We ran DFT-PBEsol on the hcp Ru(0001)/12.3 F atoms per nm²/hcp Ru(0001) junction (layers listed bottom to top, close-packed directions aligned) (remark: the same calculation in r2SCAN missed its lab check; an idealized interface) and found that its minimum work of separation is 1.32 J/m2.
We ran r2SCAN ΔSCF on a defect pair of a P dopant on a N site and an As dopant on a N site (PN–AsN) in α-gallium nitride (charge 0, atom: Ga with 2 N at 1.91 Å, 1 P at 2.20 Å and 1 As at 2.25 Å, 2.2 Å from the defect) (remark: such values missed their lab check, which had only other elements) and found that its Ga 2p XPS chemical shift relative to the defect-free host is -0.31 eV, its initial-state contribution to the Ga 2p core-level shift relative to the perfect crystal is 0.16 eV and its final-state contribution to the Ga 2p core-level shift relative to the perfect crystal is -0.47 eV.
When the gas-phase reaction Ir(allyl)(cod) + NH3 → Ir(NH2)(cod) + propene (cod: 1,5-cyclooctadiene) is calculated with CCSD(T)//PBE0-D3(BJ) (remark: not checked against measurements; a species has a lower, rearranged form), the reaction enthalpy ΔH_r at T = 298 K is 106.7 kJ mol⁻¹.
Experimentally, Ni2Si (Pnma) has a work function of 4.94 eV. We ran r2SCAN+rVV10//rev-vdW-DF2 on the (012) surface of Ni2Si (space group Pnma) (outer planes as cut: Ni/Ni/Si/Si at depths of 0.0/0.1/0.3/0.5 Å, axes: 5.0 × 3.7 × 7.0 Å) (remark: not checked against measurements) and found that its work function is 4.9 eV.
We ran DFT-r2SCAN on a freestanding 0.89-nm-thick (111)-oriented thin film of cubic iridium (Ir) (space group Fm3̄m) (4-layer slab) (remark: this method missed its lab check on elements' work functions) and found that its work function is 5.56 eV.
When an In atom (bonded to 6 O; to 5 O without the defect; 3.69 Å from the defect) at interstitial H (charge +1; as a hydroxyl; nearest metals Zn at 2.4 Å, In at 2.6 Å, Zn at 2.6 Å, Ga at 2.7 Å and In at 2.8 Å) in amorphous In-Ga-Zn oxide (In:Ga:Zn = 2:1:1) is calculated with DFT-r2SCAN (remark: not checked against measurements; a learned potential made the glass; includes a lasting rearrangement of the glass; without the cell's charged background, about 0.2 eV higher per unit of positive charge; with the core hole its sign may differ), the initial-state In 1s binding energy relative to the average for indium in the defect-free film is -0.11 eV and the In 1s binding energy shift without final-state effects, relative to the same atom in the absence of the defect is -0.16 eV.
We ran r2SCAN+rVV10//rev-vdW-DF2 on Ni(Me-amd)2 adsorbed on Ni/Si-terminated NiSi(111) precovered with 2.6 Si per nm² (1.54 nm² cell, Me-amd: N,N'-dimethylacetamidinate) (remark: the same calculation in rev-vdW-DF2 missed its lab check on clean surfaces; the surface itself rearranges) and found that its E_ads (negative if bound) is -3.94 eV and its ΔΔE_ads vs. clean surface (positive = weaker binding) is 1.39 eV.
When an In atom (bonded to 6 O; to 5 O without the defect; 3.45 Å from the defect) at interstitial H (charge -1; as a hydroxyl; nearest metals Zn at 2.3 Å, Zn at 2.4 Å, In at 2.7 Å, In at 2.7 Å and In at 3.1 Å) in amorphous In-Ga-Zn oxide (In:Ga:Zn = 5:1:6) is calculated with DFT-r2SCAN (remark: such values missed their lab check, which had only other elements; a learned potential made the glass; metals trap two of the electrons, and in HSE06 such forms are almost never as stable as charge +1; includes a lasting rearrangement of the glass), the C_Q(¹¹⁵In) is -331 MHz and the electric field gradient asymmetry parameter is 0.58.
When WBr5(a) → WBr4(a) + Br(a) on the W(110) facet is calculated with harmonic transition-state theory on r2SCAN+rVV10//rev-vdW-DF2 (remark: the same calculation in rev-vdW-DF2 missed its lab check on barriers; it probably has a faster way to split; further bonds break past the saddle), the 200 °C forward rate constant, log10(k/s⁻¹) is 12.1, the 300 °C forward rate constant, log10(k/s⁻¹) is 12.1, the 400 °C forward rate constant, log10(k/s⁻¹) is 12.1, the log10 of the backward rate constant in site⁻¹ s⁻¹ at 300 °C and unit coverages is 1.1 and the log10 γ at 300 °C, γ = reaction probability per gas-surface collision is 0.0.
When an isolated neutral Ne–Ba atom pair (lowest state found, E(AB) − E(A) − E(B)) is calculated with scalar-relativistic CCSD(T) (remark: not checked against measurements), the interaction energy ΔE_int at 0.6 Å is 627.1 eV, the interaction energy ΔE_int at 0.7 Å is 388.1 eV, the interaction energy ΔE_int at 0.8 Å is 238.4 eV, the interaction energy ΔE_int at 0.9 Å is 147.4 eV, the interaction energy ΔE_int at 1 Å is 93.67 eV and the interaction energy ΔE_int at 1.1 Å is 61.67 eV.
We ran r2SCAN ΔSCF on Sn on Hf's site next to a vacancy of O in monoclinic HfO2 (space group P21/c) (charge +2, on the O site with 3 Hf at 2.04 to 2.14 Å, atom: Hf with 6 O at 2.03 to 2.19 Å, 2.3 Å from the defect) (remark: such values missed their lab check, which had only other elements; the frozen core may make Hf's shifts 10 to 20% too large) and found that its Hf 4f XPS chemical shift relative to the defect-free host is 0.61 eV, its initial-state contribution to the Hf 4f core-level shift relative to the perfect crystal is 0.60 eV and its final-state contribution to the Hf 4f core-level shift relative to the perfect crystal is 0.01 eV.
When a free-standing (211) film of 5 cation layers cut from antipolar orthorhombic (Pbca) Hf0.5Zr0.5O2 (indexed on a 10.0 × 5.2 × 5.1 Å cell, Hf and Zr in alternate planes, bare) is calculated with r2SCAN+rVV10 (remark: the same calculation in HSE06 missed its lab check; the k-mesh can miss a band edge), the bulk-referenced IP of the surface with the higher vacuum energy is 7.52 eV and the IP (bulk VBM, lower-vacuum-level side) is 7.47 eV.
When TiO₂ in its rutile form (P42/mnm phase, (001) film under 50% of the coherent epitaxial strain for RhO₂) is calculated with DFT (LDA) (remark: not checked against measurements), the computed E_gap is 1.8 eV.
When CF-adsorbed hydroxylated α-Al₂O₃ (0001) surface, 15.3 bridging OH groups/nm² (coverage 0.73 × 10¹⁴ cm⁻², molecular state) is calculated with RPBE-D3//r2SCAN+rVV10 (remark: not checked against measurements), the adsorption energy E_ads (negative = exothermic) is -0.88 eV.
When tetragonal tantalum arsenide (TaAs) (space group I4₁md) is calculated with PBEsol + non-self-consistent spin-orbit coupling on rescaled r2SCAN geometries (remark: not checked against measurements), the bulk ballistic conductance per unit area along [010] at 300 K is 0.0330 ×10¹⁵ S/m².
When SiMe3Cl adsorbed on amorphous InGaZnO4 with 6.9 OH per nm² (coverage 0.86 per nm², reacted: split into SiC3H9 (on O) and Cl (on In), 1 Si-Cl bond opened) is calculated with rev-vdW-DF2//r2SCAN+rVV10 (remark: not checked against measurements; one small patch, and a learned potential made the glass; the surface is metastable, as it has a lower form; other products may be lower), the reactive chemisorption energy, gas-phase reference (negative = exothermic) is -1.55 eV.
We ran PBE0-D3(BJ) on the gas-phase reaction CrO2Et2 → CrO2Et + Et and found that its r(Cr-C), leaving ligand, reactant geometry is 1.961 Å, its total Mayer-Wiberg bond order to the leaving ligand is 0.81, its relaxed force constant of the dissociating bond is 218 N/m, its q_Bader(leaving ligand) in the reactant is -0.20 e and its electronic dissociation energy to unrelaxed fragments is 247 kJ mol⁻¹.
We ran RPBE on r2SCAN+rVV10 geometries on a short-circuited Rh(111)/wurtzite Al₀.₆₇Sc₀.₃₃N(0001)/Rh(111) capacitor (monodomain ferroelectric 8 cation layers thick, fcc Rh strained to be commensurate with it, less abundant cation ordered into zigzag chains, sharp interfaces) (remark: the same calculation in r2SCAN+rVV10 missed its lab check; includes any change in the interface's bonding) and found that its change in electron Schottky barrier height on polarization reversal (P away from minus toward the electrode) is -0.08 eV.
When an isolated neutral Zn–Cd atom pair (lowest-lying state found, unrestricted orbitals) is calculated with scalar-relativistic ωB97M-V (remark: unlike r2SCAN's), the difference between the numbers of majority- and minority-spin electrons at 1.4 Å is 0.00.
We ran PBE0-D4//rev-vdW-DF2 on solid C4H11ClSi (SMILES C[Si](C)(C)CCl) (molecular crystal, space group Pna21, 4 formula units per primitive cell) (remark: the same calculation in rev-vdW-DF2 missed its lab check on differences between like compounds) and found that its sublimation energy at 0 K without ZPE is 55.0 kJ mol⁻¹, its heat of sublimation at 298 K is 50.1 kJ mol⁻¹ and its D4 term of the sublimation energy excluding zero-point and thermal effects is 54.5 kJ mol⁻¹.
When cleavage fracture on (111) planes in cubic copper (Cu) (space group Fm3̄m) (cut across the 2.06 Å interlayer gap) is calculated with DFT-r2SCAN, the traction at a rigid opening displacement of 1.4 Å is 10.4 GPa, the traction at a rigid opening displacement of 1.9 Å is 5.96 GPa, the traction at a rigid opening displacement of 2.6 Å is 2.39 GPa and the traction at a rigid opening displacement of 3.6 Å is 0.62 GPa.
We ran harmonic transition-state theory on optB88-vdW//rev-vdW-DF2 on the elementary step cyclo[C(CHCH₂)CHCHCHCH]* → cyclo[C(CHCH)CHCHCHCH]* + H* on the Co(0001) surface (remark: the same calculation in rev-vdW-DF2 missed its lab check on barriers) and found that its 200 °C forward rate constant, log10(k/s⁻¹) is 8.0, its 300 °C forward rate constant, log10(k/s⁻¹) is 8.9, its 400 °C forward rate constant, log10(k/s⁻¹) is 9.6 and its log10 of the backward rate constant in site⁻¹ s⁻¹ at 300 °C and unit coverages is 8.3.
When a Ga dopant on a Zn site (GaZn) in zincite (zinc oxide) (N_defect = 1e20 cm^-3, charge state +1, free-carrier scattering omitted) is calculated with HSE06 (partly with r2SCAN force constants) + T-matrix and Boltzmann transport (remark: the same calculation in r2SCAN missed its lab check on dopants that give free carriers), the mean phonon-defect scattering rate at 1.5 THz (mass perturbation only) is 0.0040 ns⁻¹, the mean phonon-defect scattering rate at 2 THz (mass perturbation only) is 0.015 ns⁻¹, the mean phonon-defect scattering rate at 3 THz (mass perturbation only) is 0.22 ns⁻¹ and the mean phonon-defect scattering rate at 4 THz (mass perturbation only) is 0.35 ns⁻¹.
We ran ωB97M-V/C-PCM//B3LYP-D4 on NH₄⁺-assisted Si–O cleavage by aqueous HF₂⁻ in the Si(OH)₃-OSi(OH)₃ model of SiO₂ (3 additional explicit water molecules, 1 M preassociated etchant, associative pathway) (remark: this method missed its lab check) and found that its free energy of activation ΔG_act (25 °C, max. rise from reactants or any prior minimum) is 39.7 kJ mol⁻¹ and its log10 k (Eyring, per bond, k in s⁻¹, 25 °C, 1 M preassociated etchant) is 5.8.
When an ordered monolayer of the phosphonic acid C12H27O3P (R-PO(OH)2 → RPO3* + H2, R = dodecyl) on bare Ta(110) (5.21 molecules per nm², 2 per cell) is calculated with optB88-vdW on rev-vdW-DF2 geometries (remark: not checked against measurements), the grafting energy per molecule from the vapour onto the ungrafted surface (favourable when negative) is -5.01 eV.
We ran DFT-HSE06 on an O vacancy in amorphous In-Ga-Zn oxide (In:Ga:Zn = 1:3:2) (mean over 3 sites with 2 In + 1 Ga around the O site) (remark: a learned potential made the glass; probably too shallow; leaves out levels buried in the valence band) and found that its occupied defect Kohn–Sham eigenvalue relative to the CBM, charge 0 is -1.91 eV.
When the exchange reaction SiCl(CH₃)₃(g) + SiH₂Cl₂(g) → SiCl₂(CH₃)₂(g) + SiH₂ClCH₃(g) is calculated with r2SCAN-D4//ωB97X-D3(BJ) (remark: not checked against measurements), the enthalpy change of the reaction at 298 K is -12.9 kJ mol⁻¹.
We ran HSE06//r2SCAN+rVV10 on the reaction Cl(surface) + 1/2 F2(g) → F(surface) + 1/2 Cl2(g) on Si0.5Ge0.5(100)-(2×1), with one Cl on each dimer atom, after replacing 4.9 Cl per nm² by F (1.23 nm² cell) (remark: r2SCAN+rVV10 missed its lab check on metals; a rebuilt layer, which a real surface needn't reach; one random arrangement of the alloy) and found that its mean reaction energy between zero coverage and this coverage is -2.00 eV.
When the rupture of the Si–N linkage upon H₂PO₄⁻ attack on Si(NHSiH₃)₂F–NHSiH₃ (a molecular model of silicon nitride) in aqueous media (with 3 extra explicit water molecules and 1 M etchant, via an associative route) is calculated with ωB97M-V/C-PCM//B3LYP-D4 (remark: this method missed its lab check), the free energy of the pre-reaction complex with respect to the isolated reactants at 25 °C is 20.9 kJ mol⁻¹, the Gibbs free energy of the first transition state (Si-O bond formation) relative to the separated reactants at 25 °C is 36.7 kJ mol⁻¹, the Gibbs energy change from the separated reactants to the first intermediate (adduct) at 25 °C is 14.2 kJ mol⁻¹, the TS2 free energy referenced to the free reactants (H-transfer step, T = 25 °C) is 33.7 kJ mol⁻¹, the ΔG(IM2) relative to isolated reactants (adduct, T = 25 °C) is 4.0 kJ mol⁻¹ and the ΔG(separated reactants → Si-N cleavage TS3) at 25 °C is 3.9 kJ mol⁻¹.
We ran PBEsol + transition-state theory with r2SCAN vibrations on orthorhombic AlHf (space group Cmcm) (off-stoichiometric, +0.2 at.% Al) (remark: the same calculation in r2SCAN missed its lab check on diffusion in compounds; a lower path may exist) and found that its E_a of the net-transport (non-tracer) diffusivity of Al along b at 300 °C is 3.96 eV, its log10 D_Al (cm²/s) at 100 °C, ∥ b, net transport, not tracer is -54.6, its log10 D_Al (cm²/s) at 300 °C, ∥ b, net transport, not tracer is -35.9 and its log10 D_Al (cm²/s) at 400 °C, ∥ b, net transport, not tracer is -30.8.
We ran DFT-HSE06 on a defect pair of the Si vacancy and a Ge dopant on a Si site (VSi–GeSi) in β-silicon nitride (space group P6₃/m) (charge -1, spin 1/2, about C1 symmetry, nucleus: N with 1 N at 1.48 Å, 1 Si at 1.76 Å and 1 Ge at 1.80 Å, part of the defect, 4.04 Å from the atom with the most spin) and found that its ¹⁴N A-tensor eigenvalue of smallest magnitude is -0.05 MHz, its intermediate-magnitude principal value of the ¹⁴N hyperfine tensor is -0.30 MHz, its A(¹⁴N) principal value (largest in magnitude) is -0.32 MHz and its core spin-polarisation contribution to the ¹⁴N Fermi contact term is 0.01 MHz.
When the aqueous conversion of [La(C2H6O7P2)(H2O)6]⁺ (square antiprismatic, singlet, ligand bound by 2 phosphoryl O, protonated at alcohol O and phosphoryl O ×2) to [La(C2H6O7P2)(H2O)5]⁺ (dodecahedral, singlet, ligand bound by 1 alcohol OH and 2 phosphoryl O, protonated at coordinated alcohol O and phosphoryl O ×2) (balanced by liquid water; ligand, in any protonation state: 1-hydroxyethane-1,1-diphosphonate) is calculated with LC-ωPBE-D3(BJ)/SMD//B3LYP-D4 with no outer waters (remark: not checked against measurements), the standard free energy change ΔG° at 25 °C is 3.6 kJ mol⁻¹.